First-principles data

Formula & Case & Functional & Remark & Activation energy for reaction out of the adsorbed state from the Arrhenius equation at 250 °C [eV] & Decadic logarithm of the rate coefficient in s⁻¹ for reaction out of the adsorbed state at 250 °C \\
\hline
amorphous SiO2 with 4.1 OH per nm² & reaction O-H* + Ru(acac)3 → O-Ru(acac)2* + Hacac (Ru(acac)3 = tris(acetylacetonato)ruthenium) at a full inhibitor layer of acetic acid (bound by AcOH + OH* → C2H3O2* + H2O; 3.4 per nm²), less one molecule per cell,, 1.45 nm² cell, gas at 10 Pa & transition-state theory on optB88-vdW//r²SCAN+rVV10 & not checked against measurements; crowded by its periodic images; from a constrained structure, not a true saddle; one patch of a glass that a learned potential made; the slab has a lower form; the top may be a constrained point on the way into the layer; with estimated vibrations & 1.75 & -6.4 \\